Calculated properties

Task: estimate the HSE06 hybrid DFT result for Sb2InSn (P4/mmm, #123) (-3% (001) biaxial strain, out-of-plane dimension fixed) (remark: doubtful).
Answer: energy relative to the unstrained structure 29.47 meV atom⁻¹

Task: estimate the rev-vdW-DF2 result for Be2F3I (Cm) (+1% uniaxial strain along [010]).
Answer: energy relative to the unstrained structure 0.482 meV atom⁻¹ and uniaxial stress (+ tensile, − compressive) 1.020 GPa